[r2SCAN] Ti4AuAsO2 [P-6m2]: unit cell dimension a = 3.191 Å, unit-cell parameter c = 12.07 Å, ρ = 7.724 g/cm^3, mean nearest-neighbour distance = 2.264 Å
[r2SCAN] calcium magnesium palladium silicide CaMgPd2Si2 [P-3m1]: unit cell dimension a = 4.235 Å, unit-cell parameter c = 7.039 Å, ρ = 5.063 g/cm^3, mean nearest-neighbour distance = 2.626 Å